DFT results

[LDA] Mg3O5Zn2 (100) (C2/m), 8.6 Å thick: E_vac − EF = 5.08 eV
[revPBE+D3(BJ)] Janus SSeSn, sheet, 5-layer-thick film (remark: doubtful): ionization potential (IP) = 5.12 eV
[PBE+D3(BJ)] Sb4SeTe5 (C2/m), neutral vacancy on the Te sublattice (site 1 of 3), periodic cell with 30 atoms: average displacement of first-nearest-neighbor atoms away from the defect site = -0.162 angstrom, largest displacement of a host atom = 0.259 angstrom
[PBEsol] BaFe2S3 (110) (Cmcm), 19.8 Å thick (remark: doubtful): mean nearest-neighbour (NN) spacing = 2.312 angstrom, film thickness t from the outermost nuclear positions = 18.68 angstrom, closest atom–atom distance = 2.134 angstrom
[LDA] MgO2Zn (P4/mmm) (remark: doubtful: it includes the strain energy of another functional's geometry): mixing energy relative to MgO and ZnO in the Fm-3m structure = -7.525 meV/atom
[PBE] AlGa2N3 (P-3m1), (10-10) surface, 7.7 Å film: mean nearest-neighbour (NN) spacing = 1.951 angstrom, film thickness t from the outermost nuclear positions = 6.526 angstrom, closest atom–atom distance = 1.850 angstrom
[LDA] Au3Zn (111) (Pm-3m), 7.0 Å thick (remark: doubtful: the k-mesh, or the interpolation on it, may be too coarse): density of electronic states g(E) within roughly 0.2 eV on either side of the Fermi level = 0.264 states/eV per atom
[PBEsol] C3HfTa2 (001) (Immm), 9.6 Å thick: E_vac − EF = 4.37 eV